r2SCAN+D3(BJ) run on 2H-tungsten diselenide (space group P6_3/mmc, #194), +4.5% shear strain between [11-20] and [0001] finished: average nearest-neighbor distance ⟨dNN⟩ = 2.526 angstrom, smallest first-neighbour distance of selenium = 2.526 angstrom, first-shell Se bond distance (max.) = 2.530 angstrom
PET-OMAD-S (machine-learned potential) run on ScHfTi4 (space group P-6, #174) finished: formation energy = 0.05 eV per atom
PET-OMat-S (machine-learned potential) run on ordered Si0.5Ge0.1Sn0.4 (space group I-4m2, #119), at 4 GPa finished: wavenumber of the lowest-lying optical phonon at the Brillouin zone centre (negative if imaginary) = 54.89 cm^-1
MACE-MPA-0 (machine-learned potential) run on LuZr3N4 (space group Pm-3m, #221) finished: wavenumber of the lowest-lying optical phonon at the Brillouin zone centre (negative if imaginary) = 152.6 cm^-1
r²SCAN run on Sr2BaIn (space group P4mm, #99), on the lattice of Sr2BaAl finished: average nearest-neighbor distance ⟨dNN⟩ = 3.670 angstrom, ⟨d⟩ from the In site to its 8 NNs = 3.538 angstrom
Stillinger-Weber (force field) run on ordered Cd0.5Hg0.5S (space group R3m, #160) (remark: without LO-TO splitting) finished: ω_max(Γ) = 375 cm^-1
GGA-PBEsol run on RbSnP (space group R3m, #160) (remark: without LO-TO splitting) finished: ω_max(Γ) = 298 cm^-1
N12 run on HfPdGe2 (space group P4/mmm, #123) finished: average DOS within approximately ±0.2 eV of the Fermi level = 0.497 states/eV per atom, avg. Fermi velocity vF = 5.682 10⁵ m/s